Computed values

## Al3GaN2P2 [Pm, #6]
DFT (LDA) results
calculated band gap: 0.0 eV

## CoCrSi2 [P21, #4], (001) surface plane, 4.6 Å thick
DFT-PBE results
net magnetic moment: 0.8 μB per atom

## B2Co2Y [I4/mmm, #139], (101) surface plane, 13.3 Å thick
DFT-PBE results
surface energy: 2.5 J/m²

## Al2GaN3, (010) film, roughly 14 Å in thickness, a {110} face of the cubic parent, outermost aluminum substituted with indium
DFT (LDA) results
electron affinity: 4.5 eV

## MoSi2-type Ti2Zn [I4/mmm, #139], copper atom occupying a zinc lattice site, 1/9 substitution
LAK results
remark: doubtful: it includes the strain energy of another functional's geometry
substitution energy: 0.3 eV

## Al3As3Bi2Ga3Sb [Cm, #8]
DFT-PBE results
lattice constant a: 7.391 Å
lattice constant b: 12.81 Å
lattice constant c: 7.440 Å
density: 5.270 g/cm³
mean distance to the nearest neighbour: 2.564 Å
β of the conventional cell: 109.3 °

## LaNi2SiSn [I4mm, #107], (100) surface plane, 4.3 Å thick
DFT-PBE results
mean distance to the nearest neighbour: 2.415 Å
distance between the film's outermost nuclei: 3.697 Å
shortest distance between two atoms: 2.264 Å

## MgI2 (magnesium diiodide), copper atom occupying a magnesium lattice site in a sheet, 1/12 substitution
DFT (r2SCAN) results
work function: 6.0 eV

## ordered In0.5Ga0.5N [P3m1, #156]
GFN1-xTB (tight binding) results
elastic constant C44: 31.31 GPa

## calcite-type magnesium carbonate, neutral carbon vacancy, supercell size: 40 atoms, reference: pure elements
DFT-PBE results
formation energy: 10.0 eV

## NiCo2S4 (nickel cobalt sulphide) [Fd-3m, #227]
DFT-PBE results
density of states within about 0.4 eV of the Fermi level: 0.540 states/eV per atom

## Mo3S5Se [Cm, #8]
PET-OMAD-S+D3(BJ) (machine-learned potential) results
remark: without LO-TO splitting
highest zone-center phonon frequency: 455 cm⁻¹

## MoSi2 (moly disilicide) [Fmmm, #69], niobium atom occupying a molybdenum lattice site, 1-in-9 doping, with +0.75% equibiaxial strain parallel to (110)
DFT-PBE results
lattice constant a: 4.552 Å
lattice constant b: 4.582 Å
lattice constant c: 7.928 Å
mean distance from the doped site to its 10 nearest neighbours: 2.650 Å
change in volume per atom: 0.354 %

## C2GeSi4Sn [I-4, #82]
MACE-MPA-0 (machine-learned potential) results
formation energy: 0.3 eV per atom

## SrMgAlTaO6 [F-43m]
revPBE results
remark: doubtful
hole mass (harmonic mean over directions): 1.492 m_e

## Al4As3B4Sb5 [P3m1, #156], selenium atom occupying an arsenic lattice site (next to 4 B), 1/9 substitution
DFT-PBE results
lattice constant a: 3.942 Å
lattice constant c: 26.30 Å
mean distance from the doped site to its 4 nearest neighbours: 2.678 Å
change in volume per atom: 1.187 %